crystal & space group & case & theory & remark & result \\
\hline
TiN & Fm-3m & under a constant hydrostatic pressure of 4 GPa, in shear on (110) along [1-10], other stresses relaxed, stress and strain counted from the hydrostatic state & DFT (r2SCAN) & past the first instability in r2SCAN & lowest phonon frequency on a small supercell's q-grid at shear strain γ = 14% (zone-center acoustic modes omitted, negative for an unstable mode) -1.56 THz; lowest phonon frequency on a small supercell's q-grid at shear strain γ = 17.5% (zone-center acoustic modes omitted, negative for an unstable mode) -6.65 THz \\
Si & Fd-3m & constant hydrostatic P = 4 GPa, tension ∥ [100], other σij relaxed, σ and ε referenced to the state under P alone & DFT (r2SCAN) & - & lowest vibrational frequency of a small supercell strained 22.5% in tension (rigid translations removed, imaginary shown as negative) 3.39 THz \\